{"compound": "SnHfS3", "space_group": "Pnma, #62", "system": "(0 1 0) facet, film 5.5 angstroms in thickness", "method": "HSE06", "electron affinity [eV]": 3.9}
{"compound": "4H-SiC", "system": "(10-10) facet, 5.3-Å-thick slab passivated with hydrogen", "method": "PBEsol", "electron affinity [eV]": 2.0}
{"compound": "TiPtSi2", "space_group": "Pmn21, #31", "system": "(1 0 0) facet, film 3.6 angstroms in thickness", "method": "PBE", "electron affinity [eV]": 3.8}
{"compound": "Ga2AlAsSb2", "space_group": "Imm2, #44", "system": "(0 1 0) facet, film 8.6 angstroms in thickness", "method": "PBE+D3(BJ)", "electron affinity [eV]": 3.9}
{"compound": "WSSe", "space_group": "R3m, #160", "system": "2D sheet, 1 ML", "method": "PBE+D3(BJ)", "remark": "doubtful", "electron affinity [eV]": 3.9}
{"compound": "CdTe", "system": "(110)-cut slab, around 14 Å in thickness", "method": "RPBE", "electron affinity [eV]": 3.7}
{"compound": "Sb2SeTe2", "space_group": "R3m, #160", "system": "2D sheet, number of layers: 3", "method": "HSE06@PBE", "remark": "doubtful", "electron affinity [eV]": 5.0}
{"compound": "K2S", "space_group": "Fm-3m, #225", "system": "(1 1 1) facet, film 8.3 angstroms in thickness", "method": "LDA", "electron affinity [eV]": 1.4}